Calculated properties

Formula	Symmetry	Method	Calculated bandgap [eV]
Ga3NPAs	Cm, no. 8	HSE06 hybrid DFT	0.5